Simulation summary

Calculations on silver substituting for silicon (Ag(Si)) in 4H-carborundum (4H polytype, charge -2, spin 1/2, on the hexagonal site of Si, about C1 symmetry, nucleus: Si with 4 C at 1.81 to 1.90 Å, 1.81 Å from the atom with the most spin, mean of 2 alike) with HSE06 (remark: the isotropic part lacks core polarization) yield an isotropic ²⁹Si hyperfine coupling a of 16.5 MHz and an axial ²⁹Si hyperfine coupling b (A∥ = a + 2b) of 0.19 MHz.